Calculated properties

Q: What does GGA-PBEsol give for ZnCdTe2 (space group P-4m2, tetragonal) (uniaxial strain ε = +3% along [110])?
A: The reciprocal of the direction-averaged inverse hole effective mass is 0.151 m0, the 50th-percentile optical transition energy is 4.059 eV, the total energy per atom referenced to zero strain is 2.730 meV per atom and the uniaxial normal stress (compression negative) is 1.013 GPa.